First-principles data

[LDA] HfCo₂Cu (P4/mmm): average DOS within approximately ±0.2 eV of the Fermi level = 1.010 states/eV per atom, Fermi-surface average of v_F = 1.943 10⁵ m/s, spin polarization near the Fermi level = -57.11 %, Hill-averaged shear modulus G_H = 98.06 GPa, Hill-averaged Young's modulus = 255.4 GPa, C11 = 307.7 GPa
[r2SCAN] NbPd6Zn (P4/mmm): average DOS within approximately ±0.2 eV of the Fermi level = 0.397 states/eV per atom
[TM] Zr₂Co₂Ag (Immm), +1.5% equibiaxial strain in (001), other strain components zero: average DOS within approximately ±0.2 eV of the Fermi level = 0.689 states/eV per atom, spin polarization near the Fermi level = 5.66 %, maximum local spin moment = 0.649 μB
[r2SCAN] MoRu (P-6m2): average DOS within approximately ±0.2 eV of the Fermi level = 0.847 states/eV per atom, Fermi-surface average of v_F = 5.287 10⁵ m/s, isotropically averaged Drude plasma energy = 7.313 eV, Drude plasma frequency for light polarized in the basal plane = 7.670 eV, ω_p ∥ c = 6.541 eV, direction-averaged ρλ = 6.094 10⁻¹⁶ Ω m²
[PBEsol] Ti2SiC (R3m): average DOS within approximately ±0.2 eV of the Fermi level = 0.443 states/eV per atom, Fermi-surface average of v_F = 4.477 10⁵ m/s, Hill-averaged shear modulus G_H = 128.9 GPa, Hill-averaged Young's modulus = 310.2 GPa, C11 = 330.1 GPa, C12 = 78.44 GPa
[r2SCAN] NbRuNiAl (F-43m): average DOS within approximately ±0.2 eV of the Fermi level = 0.927 states/eV per atom, Fermi-surface average of v_F = 2.958 10⁵ m/s
[PBEsol+SOC] LaPt5Al2 (I4/mmm): average DOS within approximately ±0.2 eV of the Fermi level = 0.298 states/eV per atom
[rMS-RPBEl] CaAg₄P₂ (R-3m): average DOS within approximately ±0.2 eV of the Fermi level = 0.103 states/eV per atom